Compound & Space group & Theory & Remark & Energy of mixing ΔE$_{mix}$ (reference states: VSn and TaSn, both in space group P6/mmm) [meV atom⁻¹] \\
\hline
Ta$_5$VSn$_6$ & #12 & WC & doubtful: it includes the strain energy of another functional's geometry & 9.205 \\
TaVSn$_2$ & #44 & rev-vdW-DF2 & doubtful: it includes the strain energy of another functional's geometry & 20.71 \\